* SiH2Br2 adspecies on the Si termination of Mo3Si(110): r2SCAN+rVV10//rev-vdW-DF2 (remark: the same calculation in rev-vdW-DF2 missed its lab check on binding energies; some starts fell apart, so it may be short-lived) harmonic ΔG_ads at 200 °C, 10 Pa -0.49 eV, harmonic ΔG_ads at 300 °C, 10 Pa -0.22 eV, harmonic ΔG_ads at 400 °C, 10 Pa 0.04 eV
* sinoite (Si2N2O), substitutional copper impurity at the silicon site (CuSi), charge -2, spin 1/2, about C1 symmetry, nucleus: Si with 1 O at 1.63 Å and 3 N at 1.65 to 1.74 Å, 2.98 Å from the atom with the most spin: HSE06 site spin magnetisation (Voronoi-cell integration) 0.003 electrons, l = 0 projected spin population in the atom's PAW sphere -0.001 electrons, d-orbital spin population in the atom's PAW sphere 0.002 electrons